{"formula": "h-BN", "case": "H at an interstitial site paired with N on the B site, at the measured lattice, charge 0, spin 1/2, about Cs symmetry, nucleus: B with 3 N at 1.44 to 1.45 Å, 3.06 Å from the atom with the most spin, mean of 2 alike", "xc": "DD-PBE0 on HSE06 geometries", "¹¹B Fermi contact term A_iso [MHz]": -0.09, "dipolar hyperfine coupling T of ¹¹B (A∥ = a_iso + 2T) [MHz]": 0.73, "CQ(¹¹B) [MHz]": 3.74, "integrated spin magnetization in the atom's Voronoi volume [electrons]": 0.000}
{"formula": "4H-SiC", "sg": "P6_3mc", "case": "Ge-for-Si substitution paired with a B-for-C substitution, 4H polytype, charge 0, spin 1/2, on the hexagonal site of Si and the quasi-cubic site of C, about C1 symmetry, nucleus: B with 3 Si at 1.91 to 1.98 Å and 1 Ge at 2.01 Å, part of the defect and with the most spin", "xc": "HSE06 hybrid DFT", "remark": "in a test radical the isotropic part was over 25% off the all-electron value", "¹¹B Fermi contact term A_iso [MHz]": 9.62, "dipolar hyperfine coupling T of ¹¹B (A∥ = a_iso + 2T) [MHz]": 22.0}